Computed values

Compound & Case & Theory & Remark & log10(k/s⁻¹) from the adsorbed state at 250 °C \\
\hline
amorphous SiO$_2$ with 4.1 OH per 100 Å² of surface & reaction O-H* + Ru(EtCp)2 → O-Ru(EtCp)* + EtCpH (Ru(EtCp)2 = bis(ethylcyclopentadienyl)ruthenium) at a full inhibitor layer of trimethoxy(propyl)silane (bound by Si(nPr)(OMe)3 + H* → SiC5H13O2* + CH4O; 2.8 per nm²), 10 Pa gas pressure, 1.45 nm² cell & transition-state theory on rev-vdW-DF2//r²SCAN+rVV10 & not checked against measurements; from a constrained structure, not a true saddle; one patch of a glass that a learned potential made; the slab has a lower form; with estimated vibrations & -55.9 \\